First-principles data

orthorhombic Pd5Au3 (space group Cmmm)
functional: HSE06
elastic Debye temperature: 224.7 K

rhombohedral V2CGe (space group R3m)
functional: GGA-PBEsol
elastic Debye temperature: 610.5 K

monoclinic CaPb2SnTe2S2 (space group P2/m)
functional: MACE-MPA-0 (machine-learned potential)
elastic Debye temperature: 200.0 K

CdIn2SnAsP3 (space group Cm)
functional: r²SCAN
elastic Debye temperature: 282.4 K

monoclinic Cs3RbPd2Se4 (space group Cm)
functional: HSE06
elastic Debye temperature: 156.2 K

Hf6B3N2 (space group C2/m)
functional: PET-OMat-S (machine-learned potential)
elastic Debye temperature: 420.8 K

tetragonal Sc2SbTe (space group P4/mmm)
functional: GGA-PBEsol
elastic Debye temperature: 300.1 K

tetragonal LiAgAlGaS4 (space group I-4)
functional: r²SCAN
elastic Debye temperature: 316.4 K